Simulation summary

BaHf4N6 (Cmcm), (130) surface | r2SCAN+rVV10 | E_surf 1.44 J/m^2
brownmillerite dicalcium aluminate | HSE06 hybrid DFT | κph at room temperature along the most thermally conductive direction, from the BTE at the HSE06 level 6.00 W/m·K
Hf₂V₂C₃ (C2/m), (311̄) slab | r2SCAN meta-GGA | E_surf 2.12 J/m^2
GaV₃O₉ (C2/c), (100) slab | r2SCAN meta-GGA | E_surf 0.65 J/m^2
Ge₅Te₆ (P3̄1c), temperature: 300 | Boltzmann equation in the hybrid HSE06 | mode-averaged phonon linewidth normalized by frequency at room temperature with the HSE06 hybrid functional 7.6 % | off-diagonal fraction κOD/κL at room temperature from phonon Boltzmann transport at the HSE06 level 44.72 %
CaTa₂N₃ (P6₃/mcm) | r2SCAN meta-GGA | cell volume per atom 11.3 Å^3/atom
Bi2CuSe3Cl (C2/m) | HSE06 hybrid DFT | calculated bandgap energy 1.13 eV
Zr₂TiN₃ (Immm) | DFT (PBEsol) | electron-phonon-coupling-weighted log-average phonon energy 27.3 meV | clean-limit London penetration depth 34 nm | ξ0 (clean limit) 54 nm | spread of SC gap Δ(k) over the FS 39 % | λ⟨ω²⟩ 1102 meV²
CaY2O4 (Fd-3m) | r2SCAN meta-GGA | net spin moment 0.00 Bohr magnetons per atom
NbWSe₄ (P6̄m2), (0001) slab | r2SCAN+rVV10 | E_surf 0.20 J/m^2
stannite-type CuZn₂GaS₄ | HSE06 with spin-orbit coupling where it matters, over all directions | conduction-band effective mass 0.21 m₀
A15 Ti3Hg (Pm-3n), (100) surface | r2SCAN meta-GGA | workfunction 3.74 eV